DFT results

At the GFN1-xTB (tight binding) level, 2H-WSe₂ in P6₃/mmc ((0001) plane strained biaxially by +0.5%) shows a ΔE vs. the undeformed cell of 0.593 meV per atom and an average in-plane stress (σxx + σyy)/2 (tensile > 0) of 0.985 GPa.